Relaxed structures from a DFT study of N on O's site next to N on O's site in MgO (Fm-3m)

They can include metastable forms and reference structures, such as a clean host or a free molecule. Learned potentials proposed many of the starting structures, and made any amorphous part.

A periodic cell (Mg80N2O78, charge -1, net moment 1 μB), relaxed in DD-r2SCAN (33.3% exact exchange):
160
Lattice="4.1658 8.3316 -8.3316 8.3316 8.3316 4.1658 8.3316 -8.3316 4.1658" pbc="T T T"
Mg 4.182 6.266 -6.261
Mg 6.231 8.315 -6.26
Mg 8.323 10.406 -6.251
O 8.339 4.157 -6.241
O 6.281 6.215 -6.188
Mg 8.33 6.246 -6.24
O 8.352 8.328 -6.226
Mg 12.47 0.026 -4.165
O 8.322 2.089 -4.162
Mg 10.403 2.093 -4.165
O 12.461 2.117 -4.165
Mg 4.165 4.166 -4.165
O 6.249 4.156 -4.15
Mg 8.328 4.167 -4.161
O 10.407 4.174 -4.162
Mg 12.491 4.167 -4.164
O 4.162 6.248 -4.155
Mg 6.25 6.245 -4.159
O 12.497 6.25 -4.164
Mg 10.413 6.25 -4.161
O 6.25 8.334 -4.156
Mg 8.331 8.332 -4.166
O 10.42 8.333 -4.159
Mg 12.497 8.334 -4.164
O 8.335 10.418 -4.163
Mg 10.419 10.422 -4.166
O 10.418 12.502 -4.167
O 8.341 6.247 -4.149
Mg 6.245 -0.002 -2.081
O 8.324 0.003 -2.079
Mg 10.413 0.003 -2.077
O 2.078 2.104 -2.102
Mg 4.153 2.071 -2.077
O 6.246 2.081 -2.078
Mg 8.327 2.083 -2.079
O 10.402 2.091 -2.077
Mg 12.494 2.082 -2.076
O 14.577 2.104 -2.062
O 4.163 4.164 -2.08
Mg 6.244 4.161 -2.078
O 8.328 4.165 -2.079
Mg 10.413 4.164 -2.08
O 12.496 4.171 -2.081
Mg 14.581 4.163 -2.082
O 6.247 6.247 -2.08
Mg 8.332 6.248 -2.079
O 10.418 6.249 -2.082
Mg 12.5 6.248 -2.082
O 14.583 6.249 -2.087
Mg 6.247 8.332 -2.086
O 8.332 8.333 -2.084
Mg 10.416 8.334 -2.081
O 12.501 8.332 -2.084
Mg 14.582 8.332 -2.083
Mg 8.335 10.419 -2.087
O 10.416 10.416 -2.085
Mg 12.499 10.418 -2.081
O 14.583 10.409 -2.08
Mg 10.426 12.509 -2.088
O 12.501 12.477 -2.063
Mg 14.582 12.498 -2.076
O 12.462 0.033 -2.023
O 10.413 -4.162 -0.001
Mg 6.25 -2.089 0.001
O 8.326 -2.083 0.005
Mg 10.414 -2.081 -0.002
N 2.049 -0.033 0.001
Mg 4.147 -0.031 0.002
O 6.247 -0.005 0.004
Mg 8.326 -0.001 0.003
O 10.4 0.002 0.014
Mg 12.492 0.003 0.005
Mg 2.051 2.065 0.001
O 4.161 2.079 0.002
Mg 6.24 2.077 0.004
O 8.325 2.078 0
Mg 10.411 2.083 0.001
O 12.495 2.092 0.012
Mg 14.58 2.083 -0.002
Mg 4.16 4.159 0.002
O 6.244 4.162 -0.002
Mg 8.33 4.166 0.003
O 10.416 4.157 -0.01
Mg 12.499 4.166 0
O 14.585 4.171 0.001
Mg 16.671 4.171 -0.003
Mg 6.248 6.249 0.001
O 8.329 6.247 -0.009
Mg 10.418 6.245 -0.004
O 12.51 6.247 -0.013
Mg 14.585 6.25 -0.002
O 16.664 6.254 -0.003
Mg 18.763 6.28 -0.001
Mg 8.329 8.335 -0.006
O 10.417 8.333 -0.009
Mg 12.496 8.33 0.003
O 14.585 8.332 -0.004
Mg 16.661 8.337 0
O 18.71 8.367 -0.001
Mg 10.414 10.415 0
O 12.498 10.411 0.002
Mg 14.576 10.414 0.005
O 10.448 6.215 2.024
O 8.298 8.365 2.023
Mg 6.248 -4.166 2.084
O 8.328 -4.161 2.081
Mg 10.412 -4.169 2.082
O 6.253 -2.086 2.09
Mg 8.329 -2.084 2.084
O 10.41 -2.083 2.085
Mg 12.495 -2.085 2.082
Mg 6.245 0 2.087
O 8.328 -0.001 2.088
Mg 10.411 0 2.083
O 12.493 0 2.083
O 6.247 2.083 2.085
Mg 8.33 2.086 2.083
O 10.415 2.078 2.082
Mg 12.498 2.084 2.081
O 14.582 2.083 2.08
O 8.334 4.145 2.063
O 4.166 4.166 2.082
Mg 6.256 4.174 2.086
Mg 10.417 4.167 2.077
O 12.509 4.158 2.078
Mg 14.584 4.166 2.08
O 16.665 4.168 2.079
Mg 12.498 6.246 2.078
O 14.587 6.246 2.08
O 6.227 6.252 2.061
Mg 8.348 6.266 2.096
Mg 16.665 6.251 2.082
O 18.724 6.254 2.102
Mg 10.397 8.314 2.096
O 12.518 8.327 2.065
O 10.409 -4.165 4.166
Mg 10.414 -2.086 4.165
O 12.49 -2.084 4.16
O 10.413 -0.001 4.165
Mg 12.497 -0.001 4.162
O 14.57 0.002 4.15
O 8.336 2.082 4.166
Mg 10.419 2.082 4.166
O 12.503 2.075 4.163
Mg 14.583 2.081 4.162
O 16.662 2.093 4.151
O 10.449 4.132 4.166
Mg 8.362 4.184 4.166
Mg 12.508 4.156 4.166
O 14.588 4.16 4.164
Mg 16.666 4.166 4.162
Mg 10.44 6.223 4.166
O 12.532 6.214 4.167
N 8.364 6.282 4.166
Mg 12.5 -2.082 6.246
O 12.492 0.003 6.243
Mg 14.581 0.002 6.241
Mg 12.497 2.084 6.249
O 14.571 2.091 6.242
Mg 16.66 2.082 6.242

A periodic cell (Mg80N2O78, charge +3, net moment 1 μB), relaxed in r2SCAN:
160
Lattice="4.2038 8.4076 -8.4076 8.4076 8.4076 4.2038 8.4076 -8.4076 4.2038" pbc="T T T"
O 8.409 4.206 -6.295
Mg 4.21 6.279 -6.319
O 6.308 6.298 -6.311
Mg 8.412 6.297 -6.3
Mg 6.311 8.364 -6.33
O 8.408 8.411 -6.288
O 8.418 2.109 -4.195
Mg 10.498 2.101 -4.222
Mg 4.205 4.193 -4.204
O 6.308 4.2 -4.201
Mg 8.406 4.2 -4.202
O 10.524 4.198 -4.193
O 4.196 6.264 -4.209
Mg 6.318 6.261 -4.203
O 8.424 6.284 -4.196
Mg 10.526 6.292 -4.203
O 6.312 8.331 -4.203
Mg 8.493 8.313 -4.201
O 10.531 8.397 -4.2
O 8.484 10.538 -4.202
Mg 10.562 10.491 -4.202
O 10.569 12.617 -4.203
Mg 12.603 2.089 -2.272
Mg 14.701 4.192 -2.275
Mg 6.3 0.039 -2.088
O 8.397 -0.006 -2.108
Mg 10.502 -0.01 -2.099
O 12.619 0.021 -2.085
O 2.101 2.101 -2.113
Mg 4.205 2.11 -2.108
O 6.299 2.111 -2.096
Mg 8.381 2.106 -2.113
O 10.535 2.107 -2.082
O 14.722 2.115 -2.06
O 4.197 4.2 -2.103
Mg 6.298 4.201 -2.102
O 8.398 4.201 -2.097
Mg 10.47 4.206 -2.124
O 12.629 4.212 -2.06
O 6.294 6.297 -2.095
Mg 8.395 6.296 -2.1
O 10.517 6.305 -2.084
Mg 12.612 6.348 -2.13
Mg 16.808 6.299 -2.09
Mg 6.303 8.363 -2.076
O 8.403 8.413 -2.116
Mg 10.52 8.417 -2.102
O 12.624 8.416 -2.104
Mg 14.714 8.447 -2.11
O 16.805 8.396 -2.085
Mg 8.446 10.506 -2.073
O 10.516 10.517 -2.105
Mg 12.62 10.517 -2.1
O 14.718 10.518 -2.103
Mg 16.813 10.515 -2.084
Mg 10.547 12.609 -2.09
O 12.621 12.608 -2.106
Mg 14.714 12.61 -2.095
O 16.754 4.191 -2.035
O 14.702 6.248 -2.037
Mg 6.301 -2.094 0.027
O 8.388 -2.117 -0.018
Mg 10.486 -2.123 -0.007
Mg 12.591 -0.169 -0.002
O 2.103 0.005 0.002
Mg 4.206 0.003 0.004
O 6.298 -0.012 -0.007
Mg 8.387 -0.022 -0.005
O 10.502 -0.008 -0.007
Mg 15.029 1.806 0.001
N 12.509 1.996 0
Mg 2.122 2.084 -0.049
O 4.199 2.108 0.008
Mg 6.298 2.102 -0.002
O 8.368 2.096 -0.002
Mg 10.345 2.08 -0.003
N 13.349 2.841 0.001
Mg 4.212 4.202 -0.024
O 6.285 4.207 0.016
Mg 8.366 4.218 -0.002
O 10.438 4.212 -0.001
Mg 17.031 4.212 0.003
Mg 12.32 4.524 -0.001
Mg 6.292 6.304 0.009
O 8.379 6.32 0
O 16.767 6.259 0.004
Mg 18.947 6.322 0.002
Mg 10.414 6.391 -0.001
O 12.643 6.387 0
Mg 14.722 6.525 0.002
Mg 8.389 8.42 0.002
O 10.497 8.426 -0.005
Mg 16.832 8.44 0.004
O 18.917 8.405 0.009
Mg 12.594 8.465 0.001
O 14.72 8.471 0.003
Mg 10.51 10.516 0.001
O 12.606 10.521 -0.002
Mg 14.712 10.535 0.001
O 16.752 4.191 2.037
O 14.699 6.248 2.039
Mg 6.302 -4.204 2.116
O 8.405 -4.202 2.095
Mg 10.508 -4.207 2.082
O 6.309 -2.102 2.109
Mg 8.407 -2.1 2.096
O 10.51 -2.101 2.091
Mg 12.606 -2.13 2.108
Mg 6.317 -0.005 2.1
O 8.412 0 2.095
Mg 10.504 -0.008 2.094
O 12.616 0.02 2.085
Mg 4.243 2.097 2.076
O 6.308 2.105 2.104
Mg 8.392 2.097 2.108
O 10.537 2.107 2.081
O 14.718 2.115 2.062
Mg 6.336 4.204 2.093
O 8.408 4.203 2.099
Mg 10.473 4.208 2.122
O 12.626 4.213 2.061
O 6.291 6.297 2.116
Mg 8.398 6.31 2.104
O 10.515 6.307 2.084
Mg 12.607 6.35 2.132
Mg 16.807 6.3 2.095
O 18.911 6.296 2.092
O 8.403 8.406 2.098
Mg 10.506 8.417 2.099
O 12.615 8.417 2.105
Mg 12.601 2.089 2.274
Mg 14.698 4.192 2.275
O 8.418 -6.301 4.174
Mg 8.396 -4.188 4.156
O 10.504 -4.211 4.17
O 8.422 -2.106 4.208
Mg 10.51 -2.092 4.175
O 12.594 -2.112 4.217
Mg 8.418 0 4.197
O 10.519 -0.006 4.208
Mg 12.606 -0.021 4.233
O 14.698 0.004 4.204
O 8.425 2.098 4.196
Mg 10.496 2.102 4.225
O 12.616 2.106 4.238
O 16.803 2.11 4.197
Mg 8.427 4.205 4.205
O 10.52 4.202 4.194
O 14.701 4.197 4.238
Mg 16.818 4.203 4.226
O 18.898 4.2 4.188
O 8.419 6.313 4.203
Mg 10.511 6.306 4.2
O 12.617 6.305 4.202
Mg 8.411 8.392 4.18
Mg 14.723 2.084 4.254
Mg 12.591 4.222 4.254
Mg 14.708 -0.006 6.313
O 14.713 2.096 6.316
Mg 16.817 2.1 6.297

A periodic cell (Mg80N2O78, charge +2, net moment 2 μB), relaxed in r2SCAN:
160
Lattice="4.2038 8.4076 -8.4076 8.4076 8.4076 4.2038 8.4076 -8.4076 4.2038" pbc="T T T"
O 8.405 4.204 -6.275
Mg 4.216 6.303 -6.314
O 6.317 6.297 -6.319
Mg 8.406 6.318 -6.284
Mg 6.303 8.394 -6.31
O 8.394 8.414 -6.301
Mg 8.388 10.516 -6.289
O 8.401 2.098 -4.201
Mg 10.502 2.087 -4.21
O 2.126 4.204 -4.192
Mg 4.214 4.204 -4.199
O 6.3 4.204 -4.204
Mg 8.384 4.204 -4.207
O 10.497 4.204 -4.218
O 4.207 6.302 -4.21
Mg 6.301 6.301 -4.201
O 8.401 6.31 -4.201
Mg 10.502 6.321 -4.21
O 6.299 8.397 -4.2
Mg 8.402 8.402 -4.198
O 10.5 8.424 -4.204
Mg 10.528 10.505 -4.198
O 8.359 10.56 -4.182
O 10.54 12.611 -4.197
Mg 12.613 12.612 -4.201
Mg 14.69 4.204 -2.251
Mg 10.421 4.204 -2.187
O 12.6 4.204 -2.184
Mg 6.319 0.029 -2.081
O 8.414 0.008 -2.1
Mg 10.51 -0.002 -2.107
O 12.616 -0.013 -2.119
O 2.106 2.098 -2.102
Mg 4.205 2.107 -2.103
O 6.3 2.105 -2.094
Mg 8.393 2.099 -2.104
O 10.499 2.11 -2.114
Mg 12.598 2.062 -2.136
O 14.693 2.148 -2.06
O 4.207 4.204 -2.1
Mg 6.293 4.204 -2.105
O 8.381 4.204 -2.111
O 6.3 6.302 -2.094
Mg 8.393 6.309 -2.104
O 10.499 6.298 -2.113
Mg 12.598 6.346 -2.136
O 14.693 6.26 -2.06
Mg 16.796 6.299 -2.086
Mg 6.319 8.379 -2.08
O 8.414 8.4 -2.099
Mg 10.51 8.41 -2.107
O 12.616 8.421 -2.119
Mg 14.711 8.421 -2.106
O 16.801 8.401 -2.097
Mg 8.439 10.473 -2.084
O 10.52 10.509 -2.105
Mg 12.623 10.513 -2.11
O 14.725 10.518 -2.115
Mg 16.813 10.497 -2.08
Mg 10.555 12.611 -2.079
O 12.631 12.612 -2.114
Mg 14.708 12.612 -2.087
O 16.752 4.204 -2.038
Mg 12.313 4.204 -0.299
Mg 6.316 -2.061 0.036
O 8.415 -2.11 0.014
Mg 10.521 -2.098 0.004
O 2.113 -0.006 -0.003
Mg 4.204 0.014 0.006
O 6.298 0.013 0.019
Mg 8.405 0.003 0.007
O 10.5 -0.008 0
Mg 12.596 -0.029 -0.019
Mg 14.674 2.016 0.037
Mg 2.101 2.09 -0.02
O 4.19 2.111 0.015
Mg 6.291 2.105 0.01
O 8.395 2.102 0.006
Mg 10.476 2.065 -0.016
O 12.566 2.064 -0.047
Mg 4.206 4.204 -0.013
O 6.283 4.204 0.014
Mg 8.36 4.204 -0.021
O 10.426 4.204 -0.016
Mg 16.962 4.204 0.03
Mg 6.291 6.303 0.01
O 8.394 6.306 0.006
Mg 10.476 6.343 -0.016
O 12.566 6.344 -0.047
O 16.767 6.256 0.022
Mg 18.935 6.31 0.006
Mg 14.674 6.392 0.037
Mg 8.405 8.405 0.008
O 10.5 8.415 0
Mg 12.596 8.436 -0.019
O 14.707 8.419 0.003
Mg 16.81 8.413 0.006
O 18.908 8.391 0
Mg 10.521 10.506 0.005
O 12.614 10.513 -0.006
Mg 14.709 10.515 0.003
N 14.123 4.204 0.591
N 13.199 4.204 1.513
Mg 6.318 -4.204 2.138
O 8.418 -4.204 2.118
Mg 10.531 -4.204 2.107
O 6.301 -2.089 2.111
Mg 8.413 -2.087 2.11
O 10.514 -2.098 2.102
Mg 12.613 -2.107 2.101
Mg 6.298 0.015 2.112
O 8.414 0.017 2.104
Mg 10.512 -0.005 2.098
O 12.616 -0.011 2.101
Mg 12.648 2.016 2.067
O 6.285 2.114 2.118
Mg 8.387 2.097 2.098
O 10.555 2.152 2.083
Mg 6.301 4.204 2.102
O 8.374 4.204 2.098
Mg 10.36 4.204 2.074
O 16.896 4.204 2.12
O 6.285 6.294 2.118
Mg 8.387 6.311 2.098
O 10.555 6.256 2.083
Mg 16.846 6.343 2.12
O 18.928 6.306 2.098
Mg 12.648 6.392 2.067
O 8.414 8.391 2.104
Mg 10.512 8.413 2.098
O 12.616 8.419 2.101
O 14.757 2.064 2.151
O 14.757 6.344 2.151
Mg 15.009 4.204 2.403
O 10.57 4.204 4.142
O 8.41 -6.319 4.197
Mg 8.393 -4.204 4.169
O 10.509 -4.204 4.175
O 8.41 -2.089 4.197
Mg 10.509 -2.089 4.184
O 12.597 -2.111 4.219
Mg 8.413 0.015 4.196
O 10.521 0.007 4.201
Mg 12.611 -0.014 4.21
O 14.706 -0.013 4.223
O 8.425 2.114 4.19
Mg 10.526 2.109 4.19
O 12.629 2.148 4.164
Mg 14.724 2.062 4.24
O 16.823 2.11 4.218
O 8.425 6.294 4.19
Mg 10.526 6.299 4.19
O 12.629 6.26 4.164
Mg 8.413 8.393 4.196
O 14.722 4.204 4.288
Mg 16.901 4.204 4.291
Mg 12.632 4.204 4.355
Mg 14.706 -0.015 6.316
O 14.709 2.089 6.315
Mg 16.821 2.087 6.314

A periodic cell (Mg80N2O78, charge -1, net moment 1 μB), relaxed in r2SCAN:
160
Lattice="4.2038 8.4076 -8.4076 8.4076 8.4076 4.2038 8.4076 -8.4076 4.2038" pbc="T T T"
O 8.415 4.196 -6.298
Mg 4.218 6.321 -6.321
Mg 8.406 6.303 -6.299
Mg 6.29 8.393 -6.32
O 8.429 8.405 -6.282
Mg 8.399 10.501 -6.307
O 6.337 6.274 -6.248
Mg 12.59 0.02 -4.203
O 8.398 2.109 -4.201
Mg 10.499 2.111 -4.203
O 12.575 2.136 -4.203
Mg 4.203 4.204 -4.203
O 6.306 4.194 -4.189
Mg 8.404 4.205 -4.199
O 10.502 4.212 -4.2
Mg 12.605 4.204 -4.202
O 4.2 6.305 -4.194
Mg 6.307 6.303 -4.199
O 8.416 6.304 -4.188
Mg 10.508 6.307 -4.2
O 12.611 6.307 -4.202
O 6.307 8.41 -4.195
Mg 8.407 8.408 -4.204
O 10.515 8.409 -4.197
Mg 12.611 8.41 -4.202
O 8.412 10.513 -4.201
Mg 10.514 10.516 -4.204
O 10.513 12.615 -4.205
Mg 6.303 -0.002 -2.1
O 8.4 0.003 -2.098
Mg 10.508 0.003 -2.097
O 2.098 2.124 -2.122
Mg 4.192 2.09 -2.096
O 6.303 2.1 -2.097
Mg 8.403 2.102 -2.098
O 10.497 2.11 -2.095
Mg 12.608 2.101 -2.096
O 14.71 2.124 -2.081
O 4.201 4.203 -2.099
Mg 6.301 4.199 -2.097
O 8.404 4.203 -2.098
Mg 10.508 4.203 -2.099
O 12.61 4.209 -2.1
Mg 14.714 4.201 -2.101
O 6.304 6.304 -2.1
Mg 8.407 6.305 -2.098
O 10.512 6.306 -2.1
Mg 12.614 6.305 -2.101
O 14.716 6.306 -2.105
Mg 6.305 8.408 -2.105
O 8.408 8.409 -2.103
Mg 10.511 8.41 -2.1
O 12.615 8.408 -2.103
Mg 14.715 8.409 -2.102
Mg 8.411 10.514 -2.105
O 10.511 10.511 -2.104
Mg 12.613 10.513 -2.1
O 14.716 10.504 -2.099
Mg 10.52 12.623 -2.106
O 12.614 12.59 -2.081
Mg 14.715 12.613 -2.096
O 12.578 0.032 -2.045
O 10.508 -4.2 -0.001
Mg 6.307 -2.108 0.001
O 8.402 -2.102 0.005
Mg 10.509 -2.1 -0.002
N 2.074 -0.027 0.001
Mg 4.184 -0.032 0.002
O 6.304 -0.005 0.004
Mg 8.402 -0.001 0.002
O 10.496 0.002 0.013
Mg 12.607 0.003 0.003
Mg 2.07 2.082 0.001
O 4.199 2.098 0.002
Mg 6.298 2.096 0.004
O 8.402 2.097 0
Mg 10.507 2.102 0.001
O 12.609 2.11 0.011
Mg 14.713 2.102 -0.002
Mg 4.198 4.197 0.002
O 6.3 4.2 -0.002
Mg 8.406 4.204 0.003
O 10.511 4.195 -0.01
Mg 12.613 4.204 0
O 14.718 4.209 0.001
Mg 16.822 4.21 -0.003
Mg 6.305 6.306 0.001
O 8.405 6.304 -0.008
Mg 10.512 6.303 -0.002
O 12.624 6.304 -0.012
Mg 14.717 6.307 -0.001
O 16.816 6.311 -0.003
Mg 18.936 6.337 -0.001
Mg 8.405 8.41 -0.004
O 10.512 8.409 -0.008
Mg 12.61 8.406 0.003
O 14.718 8.408 -0.004
Mg 16.813 8.413 0
O 18.881 8.443 -0.001
Mg 10.509 10.51 0
O 12.612 10.506 0.002
Mg 14.71 10.509 0.004
O 10.542 6.274 2.046
O 8.375 8.439 2.045
Mg 6.305 -4.205 2.103
O 8.404 -4.199 2.1
Mg 10.507 -4.207 2.101
O 6.309 -2.104 2.109
Mg 8.405 -2.103 2.103
O 10.505 -2.102 2.104
Mg 12.609 -2.104 2.101
Mg 6.302 -0.001 2.105
O 8.404 -0.001 2.107
Mg 10.506 0.001 2.102
O 12.607 -0.001 2.102
O 6.304 2.102 2.104
Mg 8.406 2.105 2.102
O 10.51 2.097 2.101
Mg 12.612 2.103 2.1
O 14.715 2.102 2.099
O 4.204 4.204 2.101
Mg 6.313 4.212 2.105
O 8.409 4.182 2.082
Mg 10.512 4.205 2.097
O 12.622 4.196 2.097
Mg 14.717 4.204 2.099
O 16.817 4.206 2.098
O 6.283 6.309 2.079
Mg 8.422 6.321 2.117
Mg 12.611 6.303 2.098
O 14.72 6.303 2.099
Mg 16.817 6.308 2.101
O 18.894 6.31 2.122
Mg 10.494 8.392 2.118
O 12.633 8.403 2.083
O 10.504 -4.203 4.204
Mg 10.509 -2.104 4.203
O 12.604 -2.103 4.198
O 10.508 -0.001 4.203
Mg 12.612 -0.001 4.201
O 14.704 0.002 4.189
O 8.412 2.101 4.204
Mg 10.514 2.101 4.203
O 12.617 2.094 4.201
Mg 14.716 2.1 4.201
O 16.814 2.111 4.19
Mg 8.438 4.223 4.204
O 10.545 4.17 4.204
Mg 12.621 4.195 4.204
O 14.721 4.197 4.202
Mg 16.818 4.204 4.2
N 8.434 6.333 4.204
Mg 10.529 6.286 4.204
O 12.646 6.27 4.205
Mg 12.614 -2.101 6.303
O 12.606 0.003 6.3
Mg 14.714 0.002 6.3
Mg 12.611 2.103 6.306
O 14.704 2.11 6.299
Mg 16.812 2.101 6.301
